Simulation summary

Compound	Symmetry	Case	Method	Remark	Result
PbZnS2	Pmn21, orthorhombic	keeping the HgZnS2 lattice	DFT-HSE06	doubtful: a control may not isolate what it is meant to, or may not be quite as described	calculated VBM–CBM gap 1.60 eV
Au2S	Pn-3m, cubic	P = 1 GPa	rMS-RPBEl	-	calculated VBM–CBM gap 2.20 eV
Ca3SeC3	Cmmm, orthorhombic	uniaxial [010] strain of +0.5%	DFT-r2SCAN	-	volume per atom 21.1 Å3/atom
K2O	Pnma	-	r2SCAN+D4	without LO-TO splitting	maximum zone-center phonon frequency (no LO-TO splitting) 334 cm^-1
BaSrSn2N4	I-4, tetragonal	-	DFT-HSE06	-	calculated VBM–CBM gap 2.27 eV
Rh5Zn	P4/mmm, tetragonal	-	DFT-HSE06	-	elastic stiffness coefficient c33 332.4 GPa; elastic stiffness coefficient c44 147.0 GPa; Poisson's ratio (Voigt–Reuss–Hill average) 0.278; polycrystalline longitudinal sound velocity 5.897 km/s; polycrystalline transverse sound velocity 3.271 km/s; Θ_D (elastic) 455.2 K
GaPV2O8	C2/m, monoclinic	-	SevenNet-l3i5 (machine-learned potential)	-	lowest zone-center optical phonon frequency (negative if imaginary) 131.9 cm^-1
Mo2Si	P-31m, trigonal	-	DFT-r2SCAN	-	density of states within about 0.2 eV of the Fermi energy 0.438 states/eV per atom